Computed values

TlHgCl$_3$ (space group Pnma), n-type carriers; HSE06 + spin-orbit coupling; Seebeck coefficient S at T = 300 K and doping concentration 1e+21 cm⁻³ -27 μV K⁻¹
Ba2MgF6 (space group I4/mmm), electrons; HSE06 + spin-orbit coupling; Seebeck coefficient S at T = 300 K and doping concentration 1e+18 cm⁻³ -442 μV K⁻¹; Seebeck coefficient S at T = 300 K and doping concentration 1e+19 cm⁻³ -249 μV K⁻¹; Seebeck coefficient S at T = 300 K and doping concentration 1e+20 cm⁻³ -92 μV K⁻¹; Seebeck coefficient S at T = 300 K and doping concentration 1e+21 cm⁻³ -31 μV K⁻¹
CaCuN (space group P4$_2$/mmc), p-type carriers; HSE06 + spin-orbit coupling; Seebeck coefficient S at T = 300 K and doping concentration 1e+18 cm⁻³ 725 μV K⁻¹; Seebeck coefficient S at T = 300 K and doping concentration 1e+19 cm⁻³ 526 μV K⁻¹; Seebeck coefficient S at T = 300 K and doping concentration 1e+20 cm⁻³ 330 μV K⁻¹; Seebeck coefficient S at T = 300 K and doping concentration 1e+21 cm⁻³ 151 μV K⁻¹
Ca$_{12}$Al$_{14}$O$_{33}$ (dodecacalcium hepta-aluminate) (space group I$\bar{4}$), p-type carriers; r²SCAN + spin-orbit coupling (remark: The holes are so heavy that they may hop rather than move in bands, which the calculation assumes); Seebeck coefficient S at T = 300 K and doping concentration 1e+21 cm⁻³ 113 μV K⁻¹
BaNbO$_2$N (space group P4mm), p-type carriers; HSE06 + spin-orbit coupling; Seebeck coefficient S at T = 300 K and doping concentration 1e+18 cm⁻³ 711 μV K⁻¹; Seebeck coefficient S at T = 300 K and doping concentration 1e+19 cm⁻³ 514 μV K⁻¹; Seebeck coefficient S at T = 300 K and doping concentration 1e+20 cm⁻³ 331 μV K⁻¹; Seebeck coefficient S at T = 300 K and doping concentration 1e+21 cm⁻³ 187 μV K⁻¹
Ga$_2$TeSe$_4$ (space group I4/m), p-type carriers; HSE06 + spin-orbit coupling; Seebeck coefficient S at T = 300 K and doping concentration 1e+18 cm⁻³ 587 μV K⁻¹; Seebeck coefficient S at T = 300 K and doping concentration 1e+19 cm⁻³ 390 μV K⁻¹; Seebeck coefficient S at T = 300 K and doping concentration 1e+20 cm⁻³ 202 μV K⁻¹; Seebeck coefficient S at T = 300 K and doping concentration 1e+21 cm⁻³ 88 μV K⁻¹
SmIr$_3$B$_2$ (space group P6/mmm), n-type carriers; HSE; Seebeck coefficient S at T = 300 K and doping concentration 1e+18 cm⁻³ -5 μV K⁻¹; Seebeck coefficient S at T = 300 K and doping concentration 1e+19 cm⁻³ -5 μV K⁻¹; Seebeck coefficient S at T = 300 K and doping concentration 1e+20 cm⁻³ -5 μV K⁻¹; Seebeck coefficient S at T = 300 K and doping concentration 1e+21 cm⁻³ -5 μV K⁻¹
Ag$_6$SiO$_4$(SO$_4$) (space group I4$_1$/amd), n-type carriers; r²SCAN + spin-orbit coupling (remark: The undoped crystal's own electrons and holes change the coefficient by 10 μV/K or more up to 10¹⁹ per cm³ at 300 K, up to 10²⁰ at 600 K and up to 10²⁰ at 900 K, and the second set's often at heavier doping and lower temperature too. Those values hang on the gap, and on giving electrons and holes the same relaxation time. r2SCAN usually makes a gap too narrow. HSE06 gives these bands a gap of 0.90 eV); Seebeck coefficient S at T = 300 K and doping concentration 1e+21 cm⁻³ -22 μV K⁻¹
ZnS (space group P3m1), electrons; HSE06 + spin-orbit coupling; Seebeck coefficient S at T = 300 K and doping concentration 1e+18 cm⁻³ -284 μV K⁻¹; Seebeck coefficient S at T = 300 K and doping concentration 1e+19 cm⁻³ -111 μV K⁻¹; Seebeck coefficient S at T = 300 K and doping concentration 1e+20 cm⁻³ -27 μV K⁻¹
Ba$_2$Ca$_2$Bi$_2$Se (space group I4/mmm), p-type carriers; HSE06 + spin-orbit coupling; Seebeck coefficient S at T = 300 K and doping concentration 1e+21 cm⁻³ 9 μV K⁻¹
Sr$_2$AuP (space group P2$_1$/m), p-type carriers; HSE06 + spin-orbit coupling; Seebeck coefficient S at T = 300 K and doping concentration 1e+18 cm⁻³ 559 μV K⁻¹; Seebeck coefficient S at T = 300 K and doping concentration 1e+19 cm⁻³ 364 μV K⁻¹; Seebeck coefficient S at T = 300 K and doping concentration 1e+20 cm⁻³ 191 μV K⁻¹; Seebeck coefficient S at T = 300 K and doping concentration 1e+21 cm⁻³ 76 μV K⁻¹
Ba$_3$La$_4$O$_9$ (space group R3), n-type carriers; HSE06 + spin-orbit coupling; Seebeck coefficient S at T = 300 K and doping concentration 1e+21 cm⁻³ 8 μV K⁻¹
downeyite (selenium(IV) oxide), n-type carriers; HSE06 + spin-orbit coupling; Seebeck coefficient S at T = 300 K and doping concentration 1e+18 cm⁻³ -544 μV K⁻¹; Seebeck coefficient S at T = 300 K and doping concentration 1e+19 cm⁻³ -348 μV K⁻¹; Seebeck coefficient S at T = 300 K and doping concentration 1e+20 cm⁻³ -170 μV K⁻¹; Seebeck coefficient S at T = 300 K and doping concentration 1e+21 cm⁻³ -49 μV K⁻¹
BaLaCuSeS$_2$ (space group Cmcm), p-type carriers; HSE06 + spin-orbit coupling; Seebeck coefficient S at T = 300 K and doping concentration 1e+18 cm⁻³ 504 μV K⁻¹; Seebeck coefficient S at T = 300 K and doping concentration 1e+19 cm⁻³ 312 μV K⁻¹; Seebeck coefficient S at T = 300 K and doping concentration 1e+20 cm⁻³ 159 μV K⁻¹; Seebeck coefficient S at T = 300 K and doping concentration 1e+21 cm⁻³ 63 μV K⁻¹
BaHgSn (space group P6$_3$/mmc), p-type carriers; r²SCAN + spin-orbit coupling (remark: The undoped crystal's own electrons and holes change the coefficient by 10 μV/K or more up to 10²⁰ per cm³ at 300 K, up to 10²⁰ at 600 K and up to 10²⁰ at 900 K, and the second set's often at heavier doping and lower temperature too. Those values, of which some even have their sign reversed, hang on the overlap, and on giving electrons and holes the same relaxation time. r2SCAN can close a real gap); Seebeck coefficient S at T = 300 K and doping concentration 1e+18 cm⁻³ 1 μV K⁻¹
Pd2Sb (space group Cmc21), electrons; HSE06 + spin-orbit coupling; Seebeck coefficient S at T = 300 K and doping concentration 1e+18 cm⁻³ -3 μV K⁻¹; Seebeck coefficient S at T = 300 K and doping concentration 1e+19 cm⁻³ -3 μV K⁻¹; Seebeck coefficient S at T = 300 K and doping concentration 1e+20 cm⁻³ -3 μV K⁻¹; Seebeck coefficient S at T = 300 K and doping concentration 1e+21 cm⁻³ 1 μV K⁻¹
51R-carborundum (space group R3m), n-type carriers; r²SCAN + spin-orbit coupling; Seebeck coefficient S at T = 300 K and doping concentration 1e+18 cm⁻³ -522 μV K⁻¹; Seebeck coefficient S at T = 300 K and doping concentration 1e+19 cm⁻³ -326 μV K⁻¹; Seebeck coefficient S at T = 300 K and doping concentration 1e+20 cm⁻³ -148 μV K⁻¹; Seebeck coefficient S at T = 300 K and doping concentration 1e+21 cm⁻³ -39 μV K⁻¹
KSnAs (space group P6$_3$mc), p-type carriers; HSE06 + spin-orbit coupling; Seebeck coefficient S at T = 300 K and doping concentration 1e+21 cm⁻³ 16 μV K⁻¹
AlSnSe (space group R$\bar{3}$m), p-type carriers; r²SCAN + spin-orbit coupling (remark: The undoped crystal's own electrons and holes change the coefficient by 10 μV/K or more up to 10²⁰ per cm³ at 300 K, up to 10²⁰ at 600 K and up to 10²¹ at 900 K, and the second set's often at heavier doping and lower temperature too. Those values, of which some even have their sign reversed, hang on the overlap, and on giving electrons and holes the same relaxation time. r2SCAN can close a real gap. HSE06 gives these bands no gap); Seebeck coefficient S at T = 300 K and doping concentration 1e+19 cm⁻³ 3 μV K⁻¹; Seebeck coefficient S at T = 300 K and doping concentration 1e+20 cm⁻³ 5 μV K⁻¹; Seebeck coefficient S at T = 300 K and doping concentration 1e+21 cm⁻³ 5 μV K⁻¹
Cs$_2$Zn$_3$S$_4$ (space group Ibam), n-type carriers; HSE06 + spin-orbit coupling; Seebeck coefficient S at T = 300 K and doping concentration 1e+20 cm⁻³ -71 μV K⁻¹
RbCuO (space group I4/mmm), p-type carriers; HSE06 + spin-orbit coupling (remark: The holes are so heavy that they may hop rather than move in bands, which the calculation assumes); Seebeck coefficient S at T = 300 K and doping concentration 1e+18 cm⁻³ 750 μV K⁻¹; Seebeck coefficient S at T = 300 K and doping concentration 1e+19 cm⁻³ 552 μV K⁻¹; Seebeck coefficient S at T = 300 K and doping concentration 1e+20 cm⁻³ 353 μV K⁻¹; Seebeck coefficient S at T = 300 K and doping concentration 1e+21 cm⁻³ 148 μV K⁻¹
Hf$_2$N$_2$Se (space group P6$_3$/mmc), p-type carriers; HSE06 + spin-orbit coupling; Seebeck coefficient S at T = 300 K and doping concentration 1e+18 cm⁻³ 472 μV K⁻¹; Seebeck coefficient S at T = 300 K and doping concentration 1e+19 cm⁻³ 277 μV K⁻¹; Seebeck coefficient S at T = 300 K and doping concentration 1e+20 cm⁻³ 108 μV K⁻¹; Seebeck coefficient S at T = 300 K and doping concentration 1e+21 cm⁻³ 36 μV K⁻¹
β-thorium orthosilicate, n-type carriers; HSE06 + spin-orbit coupling (remark: The electrons are so heavy that they may hop rather than move in bands, which the calculation assumes); Seebeck coefficient S at T = 300 K and doping concentration 1e+18 cm⁻³ -757 μV K⁻¹; Seebeck coefficient S at T = 300 K and doping concentration 1e+19 cm⁻³ -558 μV K⁻¹; Seebeck coefficient S at T = 300 K and doping concentration 1e+20 cm⁻³ -360 μV K⁻¹; Seebeck coefficient S at T = 300 K and doping concentration 1e+21 cm⁻³ -166 μV K⁻¹
Sc$_3$PbB (space group Pm$\bar{3}$m), p-type carriers; HSE06 + spin-orbit coupling; Seebeck coefficient S at T = 300 K and doping concentration 1e+18 cm⁻³ 15 μV K⁻¹; Seebeck coefficient S at T = 300 K and doping concentration 1e+19 cm⁻³ 16 μV K⁻¹; Seebeck coefficient S at T = 300 K and doping concentration 1e+20 cm⁻³ 24 μV K⁻¹; Seebeck coefficient S at T = 300 K and doping concentration 1e+21 cm⁻³ 41 μV K⁻¹
YbB$_6$ (ytterbium hexaboride) (space group Pm$\bar{3}$m), n-type carriers; HSE06 + spin-orbit coupling; Seebeck coefficient S at T = 300 K and doping concentration 1e+18 cm⁻³ -39 μV K⁻¹; Seebeck coefficient S at T = 300 K and doping concentration 1e+19 cm⁻³ -48 μV K⁻¹; Seebeck coefficient S at T = 300 K and doping concentration 1e+20 cm⁻³ -88 μV K⁻¹; Seebeck coefficient S at T = 300 K and doping concentration 1e+21 cm⁻³ -17 μV K⁻¹
La$_3$CuSiSe$_7$ (space group P6$_3$), n-type carriers; HSE06 + spin-orbit coupling; Seebeck coefficient S at T = 300 K and doping concentration 1e+21 cm⁻³ -17 μV K⁻¹
Sr$_2$Zn$_2$As$_3$ (space group C2/m), n-type carriers; HSE06 + spin-orbit coupling; Seebeck coefficient S at T = 300 K and doping concentration 1e+21 cm⁻³ -8 μV K⁻¹
Li$_2$BaCd$_2$Ge$_2$ (space group R$\bar{3}$m), p-type carriers; HSE06 + spin-orbit coupling; Seebeck coefficient S at T = 300 K and doping concentration 1e+21 cm⁻³ -5 μV K⁻¹
ThPSe (space group P4/nmm), n-type carriers; r²SCAN + spin-orbit coupling (remark: The undoped crystal's own electrons and holes change the coefficient by 10 μV/K or more up to 10²¹ per cm³ at 300 K, up to 10²¹ at 600 K and up to 10²¹ at 900 K, and the second set's often at heavier doping and lower temperature too. Those values, of which some even have their sign reversed, hang on the overlap, and on giving electrons and holes the same relaxation time. r2SCAN can close a real gap); Seebeck coefficient S at T = 300 K and doping concentration 1e+18 cm⁻³ 0 μV K⁻¹; Seebeck coefficient S at T = 300 K and doping concentration 1e+19 cm⁻³ 0 μV K⁻¹; Seebeck coefficient S at T = 300 K and doping concentration 1e+20 cm⁻³ 0 μV K⁻¹; Seebeck coefficient S at T = 300 K and doping concentration 1e+21 cm⁻³ 0 μV K⁻¹